rSCAN predicts that a film, in (11-20) orientation, of InGaN2 (thickness ≈ 8 Å, indices referred to the ordered cell, Bi substituted for the outermost In) has an electron affinity (EA) of 3.16 eV.

GGA-PBEsol predicts that the (11-20) face of rhombohedral CdSnTe3 [R3m] (4.4 Å thick film) has an electron affinity (EA) of 3.91 eV.

GGA-PBEsol predicts that the (110) surface of Cs2SiF6 [Fm-3m] (9.4 Å film) has an electron affinity (EA) of 1.32 eV.

Experiment gives SnO2 (P42/mnm) an electron affinity of 4.8 eV. HSE06 predicts that the (001) face of tetragonal rutile SnO2 (8.1 Å thick film) has an electron affinity (EA) of 5.73 eV.

revTPSS predicts that the (11-20) face of rhombohedral Cd2SeTe [R3m] (8.9 Å thick film) has an electron affinity (EA) of 3.97 eV.

GGA-PBEsol predicts that a sheet of ScSbSe2S (remark: doubtful) has an electron affinity (EA) of 3.78 eV.

GGA-PBEsol gives the (11-20) face of rhombohedral Cd2Zn3S4Se [R3m] (7.9 Å thick film) an electron affinity (EA) of 4.07 eV.

PBE0@PBE gives a free-standing 2D crystal of 1T-SnSSe (2-layer-thick film) (remark: doubtful) an electron affinity (EA) of 4.56 eV.

LDA predicts that the (010) face of monoclinic GaAlAs2 [Cm] (10.1 Å thick film) has an electron affinity (EA) of 4.45 eV.

vdW-DF-cx gives the (110) face of orthorhombic GeSiO4 [C2221] (5.1 Å thick film) an electron affinity (EA) of 4.44 eV.

RPBE gives a film, in (010) orientation, of CdHgZnTe3 (~9 Å thick ({100} of the parent tetragonal lattice)) an electron affinity (EA) of 3.92 eV.

r²SCAN+rVV10 predicts that a free-standing 2D crystal of rhombohedral CrSiTe3 [R-3] (2-layer-thick film) has an electron affinity (EA) of 4.54 eV.